| Crystal | Symmetry | Case | Method | Result |
|---|---|---|---|---|
| LiCuS4 | P21/c | - | r2SCAN, for the best-conducting or the mean polarisation | lowest plasmon energy ħω_p (highest-conductivity or averaged polarization) 2.04 eV |
| TcRu2RhB6 | P-6m2 | - | DFT (r2SCAN) | magnetic moment per atom 0.0 μB/atom |
| Mg3Se8 | R-3 | - | r2SCAN, from the optical spectrum | ωp,intra 2.01 eV |
| Nb5Te4 | I4/m | - | r2SCAN+rVV10 | transport spin polarization (negative if minority spins dominate) 0.0 %; square root of the Fermi-surface average of v_F² 3.51 10⁵ m/s; lowest plasma frequency ωp along any direction 2.52 eV; resistivity–MFP product 24.1 10⁻¹⁶ Ω m²; resistivity times electron mean free path along the axis where the product is smallest 16.2 10⁻¹⁶ Ω m²; worst-axis ρλ product 31.9 10⁻¹⁶ Ω m² |
| ThTiO4 | I41/amd | - | DFT (r2SCAN) | mass density 6.38 g/cc; ΔE vs. competing phases 32 meV per atom; cohesive energy 7.37 eV per atom |
| InAlSe3 | R3m | - | r2SCAN+rVV10 | average volume per atom 25 Å3/atom |
| MoTe2O7 | Pmn21 | - | DFT (r2SCAN) | electronic dielectric constant 4.37 |
| Zr2CdZnAl4 | P4/mmm | - | DFT (r2SCAN) | lowest principal value of ρe-ph at 300 K from the r2SCAN functional 6.24 μΩ cm; ρ_max/ρ_min over crystal directions in r2SCAN 1.28; phonon-limited resistivity at 77 K from the Ziman formula (r2SCAN) 0.79 μΩ cm; temperature coefficient of the phonon-limited resistivity at 300 K in r2SCAN 0.39 % per K; r2SCAN Drude scattering time τ at 300 K 23.6 fs; ħω_p (r²SCAN) 5.33 eV |
| MgGeSb2I4 | P3m1 | - | HSE06+D3 | calculated band-gap energy 1.4 eV |
| Th4Si3Te2 | R-3m | - | DFT (r2SCAN) | transport spin polarization (negative if minority spins dominate) 0.0 %; lowest plasma frequency ωp along any direction 1.44 eV; ħω_p (largest principal component) 3.85 eV; resistivity–MFP product 24.4 10⁻¹⁶ Ω m²; resistivity times electron mean free path along the axis where the product is smallest 17.9 10⁻¹⁶ Ω m²; worst-axis ρλ product 90.8 10⁻¹⁶ Ω m² |
| LiPbSn2 | P4/mmm | - | anisotropic Eliashberg theory in PBEsol | Tc (aniso. Eliashberg) 3.4 K |
| tripotassium hexafluoroaluminate (K3AlF6) | R-3 | - | DFT (r2SCAN) | calculated Eg (direct) 7.65 eV |
| LiSrN | R3m | - | r2SCAN+rVV10 | ΔHf -0.5 eV per atom |
| MgAl2Sb2Se4 | P-3m1 | temperature: 300 | Boltzmann equation in r2SCAN+rVV10 | BTE-calculated mean phonon thermal conductivity κph at 300 K using the r²SCAN functional 7.52 W/m·K; worst-direction phonon thermal conductivity kph at 300 K (Boltzmann transport, r2SCAN) 0.58 W/m·K; lattice thermal conductivity anisotropy κ_max/κ_min at 300 K (dispersion-corrected r2SCAN) 19.0; average frequency-normalised phonon broadening at 300 K from r2SCAN including dispersion interactions 1.0 %; Wigner coherence term as a fraction of the total lattice thermal conductivity at 300 K (r2SCAN, Boltzmann transport) 1 % |
| SrGaGe | P3m1 | - | DFT (PBEsol) | ωln 6.2 meV; λL (clean limit) 75 nm; ξ_clean 38 nm; superconducting gap variation over the Fermi surface 35 %; λep⟨(ħω)²⟩ 112 meV² |
| OsAl2 | I4/mmm | - | DFT-LDA | 1/α at 30.4 nm (TDDFT) 37.8 nm; 1/α at 58.4 nm (TDDFT) 16.5 nm; TDDFT reflectance at 30.4 nm 0.47 %; TDDFT reflectance at 58.4 nm 17.8 % |